Simulation summary

B at the Σ19 (116)[1-10] symmetric tilt grain boundary in bcc Mo, substituting on the most compressed Mo site, one solute atom per 0.61 nm²
functional: r²SCAN
remark: this method missed its lab check
ΔE_seg from a bulk Mo interstitial site (negative = attractive): -2.81 eV